Computed values

single copper adatom on copper (100) with gallium on a quarter of the top-layer lattice sites by transition-state theory on PBEsol with r²SCAN+rVV10's prefactor (remark: not checked against measurements; the added element's arrangement is assumed) -> surface-diffusion hop rate per path, lowest-barrier direction, 25 °C 320 s⁻¹, surface-diffusion hop rate per path, lowest-barrier direction, 100 °C 34000 s⁻¹, surface-diffusion hop rate per path, lowest-barrier direction, 250 °C 6.8e+06 s⁻¹, surface-diffusion hop rate per path, lowest-barrier direction, 400 °C 1.3e+08 s⁻¹
lone Co adatom on the Sn-alloyed Ru(0001) surface, with Sn in 25% of top-layer sites by transition-state theory on PBEsol (remark: not checked against measurements; the added element's arrangement is assumed) -> surface-diffusion hop rate per path, lowest-barrier direction, 25 °C 0.0082 s⁻¹, surface-diffusion hop rate per path, lowest-barrier direction, 100 °C 6.9 s⁻¹, surface-diffusion hop rate per path, lowest-barrier direction, 250 °C 15000 s⁻¹, surface-diffusion hop rate per path, lowest-barrier direction, 400 °C 1e+06 s⁻¹